First-principles data

orthorhombic SnPbSeS (Pmm2), +3% biaxial strain in the (100) plane, other dimensions held by SevenNet-l3i5 (machine-learned potential) => energy relative to the unstrained cell 13.29 meV/atom, mean in-plane stress, positive in tension 2.324 GPa
6H-SiC (P6_3mc), +3% biaxial strain in the (11-20) plane by DFT (r2SCAN) => energy relative to the unstrained cell 31.96 meV/atom, mean in-plane stress, positive in tension 15.77 GPa
rhombohedral ordered HgSe0.75Te0.25 (R3m), +2.4% biaxial strain in the (11-20) plane, other dimensions held by PET-MAD-S 1.6 (machine-learned potential) => energy relative to the unstrained cell 10.57 meV/atom, mean in-plane stress, positive in tension 2.138 GPa
BaInGa3 (I-4m2), +3% biaxial strain in the (001) plane, other dimensions held by PET-MAD-S 1.6 (machine-learned potential) => energy relative to the unstrained cell 13.42 meV/atom, mean in-plane stress, positive in tension 2.785 GPa
SnO2 (Pbca), +1% biaxial strain in the (001) plane by optPBE-vdW => energy relative to the unstrained cell 1.849 meV/atom, mean in-plane stress, positive in tension 2.640 GPa
trigonal lithium indium telluride LiInTe2 (P-3m1), +1.5% uniaxial strain along [11-20], other dimensions held by DFT (r2SCAN) => energy relative to the unstrained cell 1.284 meV/atom, uniaxial stress, positive in tension 0.977 GPa
tetragonal lead sulfide PbS2 (I4/mcm), +1.2% uniaxial strain along [100] by r2SCAN+SOC => energy relative to the unstrained cell 0.347 meV/atom, uniaxial stress, positive in tension 0.391 GPa
TlSbF4 (C2), -2% biaxial strain in the (001) plane by DFT (PBEsol) (remark: doubtful: it relaxed to a cell whose proportions differ from the given one's by over 8%) => energy relative to the unstrained cell 1.113 meV/atom, mean in-plane stress, positive in tension -0.476 GPa
orthorhombic Al2GaAs2Sb (Imm2), +3.6% biaxial strain in the (010) plane by DFT (PBEsol) => energy relative to the unstrained cell 25.59 meV/atom, mean in-plane stress, positive in tension 4.459 GPa
trigonal CoCs2S2F (P-3m1), +2.25% uniaxial strain along [0001] by DFT (PBEsol) => energy relative to the unstrained cell 2.946 meV/atom, uniaxial stress, positive in tension 1.996 GPa
AlIn3P3Sb (Pm), +1.2% uniaxial strain along [100] by r2SCAN+SOC => energy relative to the unstrained cell 0.723 meV/atom, uniaxial stress, positive in tension 0.743 GPa
rhombohedral sodium lithium silver carbide Na2LiAg3C6 (R32), +2.25% uniaxial strain along [11-20], other dimensions held by PET-MAD-S 1.6 (machine-learned potential) => energy relative to the unstrained cell 0.707 meV/atom, uniaxial stress, positive in tension 0.549 GPa
orthorhombic Nb5TaAs2P4 (Imm2), -3% biaxial strain in the (001) plane by PET-OMAD-S (machine-learned potential) => energy relative to the unstrained cell 28.50 meV/atom, mean in-plane stress, positive in tension -9.622 GPa
brownmillerite In2Sr2O5 (Ima2), -1.6% uniaxial strain along [100] by r2SCAN+D3(BJ)+SOC => energy relative to the unstrained cell 1.306 meV/atom, uniaxial stress, positive in tension -1.687 GPa
monoclinic CaClI (C2/m), +3% uniaxial strain along [001] by SevenNet-l3i5+D3(BJ) (machine-learned potential) => energy relative to the unstrained cell 2.502 meV/atom, uniaxial stress, positive in tension 0.793 GPa
rhombohedral Cd4RbP2As (R-3m), +1.5% biaxial strain in the (0001) plane by PBEsol+D3(BJ) => energy relative to the unstrained cell 3.917 meV/atom, mean in-plane stress, positive in tension 1.677 GPa
YGaAl2N4 (Pmm2), +3.6% uniaxial strain along [010] by optPBE-vdW => energy relative to the unstrained cell 6.184 meV/atom, uniaxial stress, positive in tension 4.128 GPa
rhombohedral ordered In0.75Ga0.25Se0.75S0.25 (R3m), +1.5% shear strain between [1-100] and [0001] by r2SCAN+D3(BJ) => energy relative to the unstrained cell 0.166 meV/atom, shear stress 0.124 GPa
tetragonal BAl4As4Sb (I-4m2), +4.5% shear strain between [100] and [001] by DFT (PBEsol) => energy relative to the unstrained cell 6.720 meV/atom, shear stress 2.174 GPa
tetragonal ordered Sn0.75Ge0.25O2 (P-4m2), +1% biaxial strain in the (110) plane by PET-OMat-S+D3(BJ) (machine-learned potential) => energy relative to the unstrained cell 1.498 meV/atom, mean in-plane stress, positive in tension 1.801 GPa
3R-WS2 (R3m), -1.2% uniaxial strain along [1-100] by SCAN+rVV10 => energy relative to the unstrained cell 2.094 meV/atom, uniaxial stress, positive in tension -2.974 GPa
monoclinic La4N2S3 (C2/c), +3% uniaxial strain along [010] by DFT (PBEsol) => energy relative to the unstrained cell 6.764 meV/atom, uniaxial stress, positive in tension 3.064 GPa
rhombohedral K3Rb3TeS2Se3 (R3), +0.75% uniaxial strain along [1-100] by PET-OMat-S (machine-learned potential) => energy relative to the unstrained cell 0.120 meV/atom, uniaxial stress, positive in tension 0.139 GPa
trigonal GeSi10C (P3m1), -0.75% biaxial strain in the (11-20) plane by DFT (r2SCAN) => energy relative to the unstrained cell 1.336 meV/atom, mean in-plane stress, positive in tension -1.638 GPa
WTe2 (R3m), +3% biaxial strain in the (0001) plane, other dimensions held by DFT-LDA => energy relative to the unstrained cell 22.23 meV/atom, mean in-plane stress, positive in tension 4.708 GPa
cubic TaKO3, -1% uniaxial strain along [111] by DFT-LDA => energy relative to the unstrained cell 1.134 meV/atom, uniaxial stress, positive in tension -2.627 GPa
zinc-blende CdSe (F-43m), +1.5% uniaxial strain along [110] by bond-order (force field) => energy relative to the unstrained cell 1.031 meV/atom, uniaxial stress, positive in tension 0.794 GPa
karelianite (V2O3), -3% biaxial strain in the (10-10) plane by DFT (r2SCAN) (remark: doubtful) => energy relative to the unstrained cell 10.11 meV/atom, mean in-plane stress, positive in tension -7.588 GPa
monoclinic ordered InP0.4As0.4Sb0.2 (Cm), -0.8% uniaxial strain along [100] by DFT (r2SCAN) => energy relative to the unstrained cell 0.524 meV/atom, uniaxial stress, positive in tension -0.736 GPa
cubic BAs, +3.6% shear strain between [110] and [001] by DFT (PBEsol) => energy relative to the unstrained cell 8.203 meV/atom, shear stress 5.353 GPa
tetragonal ordered Mg0.5Cd0.5Se (P-4m2), -3.6% biaxial strain in the (001) plane, other dimensions held by TM => energy relative to the unstrained cell 26.96 meV/atom, mean in-plane stress, positive in tension -4.592 GPa
Ca3SnF2 (Cmcm), +1.6% biaxial strain in the (001) plane by r2SCAN+D3(BJ) => energy relative to the unstrained cell 2.894 meV/atom, mean in-plane stress, positive in tension 1.265 GPa